Within rev-vdW-DF2, TaP [I4$_1$md] is found to have a minimum P-P distance of 3.294 Å, a d$_{min}$(P-Ta) of 2.526 Å and a minimum Ta-Ta distance of 3.294 Å.

Within rev-vdW-DF2, Rh$_3$P$_2$ [P-4m2] (remark: has imaginary modes) is found to have a minimum P-P distance of 3.349 Å, a d$_{min}$(P-Rh) of 2.313 Å and a minimum Rh-Rh distance of 2.845 Å.